With PET-OMAD-S (machine-learned potential), we obtain for Hg₄SnSeTe₄ in No. 160 a formation enthalpy of -0.1 eV atom⁻¹.